Calculated properties

Mn2Fe3 (C2/m)
functional: PBEsol+SOC
computed band gap: 0.00 eV

BAl3N3P (Amm2)
functional: LDA
computed band gap: 0.79 eV

Ba3SiS5 (I4/mcm)
functional: HSE06
computed band gap: 3.20 eV

TeSe₂ (R3̄m), (0001) biaxial strain, ε = +3%
functional: r2SCAN+D3(BJ)
computed band gap: 0.00 eV

strontium tin selenide (SrSnSe₂) (Cm)
functional: HSE06
computed band gap: 0.78 eV

NbRuMo₄ intermetallic (Cmmm)
functional: PBEsol+DMFT
computed band gap: 0.00 eV

Ca₂Au intermetallic (Cmce), -0.5% strain applied along the [100] axis
functional: HISS
computed band gap: 0.00 eV

lithium titanium nitride (Li₂TiN₂) (P3̄m1), +2.4% strain applied along the [11̄00] axis
functional: r2SCAN
computed band gap: 1.14 eV

Mg₂Cd₂S₃Se (Pmm2), pressure: 1 GPa
functional: r2SCAN
computed band gap: 2.36 eV

Ca₂Sr₂Sb₂S (I4/mmm)
functional: LDA (VWN)
computed band gap: 0.77 eV

Pb₄SiGe₃ (Pmm2)
functional: HSE06
computed band gap: 0.00 eV

Rb₃KBrCl₃F₄ (Amm2)
functional: PBEsol
computed band gap: 2.74 eV

molybdenum nitride (Mo₂N) (R3̄m), pressure: 8 GPa
functional: HISS+SOC
computed band gap: 0.00 eV
experiment: Mo2N (phase not stated) at ambient pressure: band gap 0 eV (a metal, no gap)

C11b AlCr₂, -1% strain applied along the [100] axis
functional: PBEsol
computed band gap: 0.00 eV

strontium gallium sulfide (SrGa₄S₇) (C2/c)
functional: PBEsol
computed band gap: 1.76 eV

BiAuOSe (P4/nmm), at the lattice parameters of AgBiOSe
functional: HSE06+D3(BJ)
computed band gap: 0.54 eV